First-principles data

| Crystal | Space group | System | Functional | Theoretical E_gap [eV] |
|---|---|---|---|---|
| ordered Mg₀.₂Cd₀.₈O(100) slab | I4̄, No. 82 | 7.8 Å film | HSE | 1.17 |
| WRhNi₆(100) slab | I4/mmm, No. 139 | 3.6 Å film | r²SCAN | 0.00 |
| ZrAu₂Al₂ | P4/nmm, No. 129 | - | r2SCAN+SOC | 0.00 |
| ordered Mg₀.₅Hg₀.₅Se₀.₇₅S₀.₂₅ | Pm, No. 6 | - | HSE | 1.51 |
| WOF₃ | Cmcm, No. 63 | 2D slab, 1 layer | vdW-DF2 | 0.00 |
| Hf2N | Pnnm | (010) surface, 13.6 Å film | HSE | 0.00 |
| ordered Cd₀.₂₅Hg₀.₂₅Zn₀.₅Te(010) slab | Cm, No. 8 | 4.4 Å film | r²SCAN | 2.51 |
| Mg₂Ga(101̄0) slab | R32, No. 155 | 7.7 Å film | HSE | 0.00 |
| KBiO₂ | C2/c, No. 15 | - | HSE | 2.87 |
| ordered Ba₀.₅Sr₀.₅AuAs₀.₂₅P₀.₇₅ | C2, No. 5 | - | HSE | 0.00 |
| MnAlSi(110) slab | I4mm, No. 107 | 10.6 Å film | vdW-DF-C09 | 0.00 |
| RaI4 | P-1 | (100) surface, 5.8 Å film | HSE | 2.85 |
| Mg2NbAs3 | Cmc21 | - | HSE | 0.00 |
| ordered InGa₀.₅Al₀.₅S₃(110) slab | C2/c, No. 15 | 8.3 Å film | r2SCAN+rVV10 | 2.03 |
| D0a NbPt₃ | - | - | GGA-PBEsol | 0.00 |
| Sr₃GeN₃ | R3̄, No. 148 | - | HSE | 0.80 |
| Li2BaAs2 | I4/mmm | (100) surface, 6.7 Å film | HSE | 0.57 |
| Pt₂AgB | P2₁/m, No. 11 | - | AM05 | 0.00 |
| CsO₃Cl(112̄0) slab | R3m, No. 160 | 9.5 Å film | HSE06@PBE | 6.60 |
| HfTaNb(112̄0) slab | P3m1, No. 156 | 11.7 Å film | BEEF-vdW | 0.00 |
| Nb₃Fe | P4/mmm, No. 123 | - | r²SCAN | 0.00 |
| ordered ReS₀.₅SeTe₀.₅ | P1̄, No. 2 | - | HISS | 1.57 |
| CdMgZnO₃ | Cmc2₁, No. 36 | - | CAM-B3LYP | 5.78 |
| ordered Mg₀.₅Hg₀.₅S(010) slab | Cm, No. 8 | 10.3 Å film | sX-LDA | 2.29 |